Simulation summary

## ClCr2I5, sheet
WC results
remark: doubtful: it includes the strain energy of another functional's geometry
mixing energy relative to isostructural CrCl3 and CrI3 sheets: 9.732 meV atom⁻¹

## Cr2ICl5, sheet
MACE-MPA-0 (machine-learned potential) results
remark: doubtful: the cell and its end members may not have kept one structure
mixing energy relative to isostructural CrCl3 and CrI3 sheets: 14.95 meV atom⁻¹